Computed values

BiCrO3 (Pnma); DFT-HSE06; theoretical minimum direct energy gap: 3.56 eV; calculated density: 8.89 g/cc [expt.: BiCrO3 (perovskite, C2/c): density = 8.715 g/cm³ (from unit-cell volume)]
SiI2Cl (C2/m); DFT-HSE06; theoretical minimum direct energy gap: 4.35 eV